| formula | space group | case | method | remark | result |
|---|---|---|---|---|---|
| BaAl2GeO6 | R-3 | - | SCAN | - | hole mass (harmonic mean over directions) 1.904 m_e |
| CsK2OCl | P4/mbm | - | PBEsol | doubtful | hole mass (harmonic mean over directions) 0.825 m_e |
| triclinic C$_{20}$H$_{20}$S$_2$ | #2 | at 1 GPa | HSE06+D3 | doubtful | hole mass (harmonic mean over directions) 2.656 m_e |
| CsRb2Au3Sb2 | R-3m | - | OFR2 | - | hole mass (harmonic mean over directions) 0.487 m_e; median energy of the optical transitions 3.059 eV |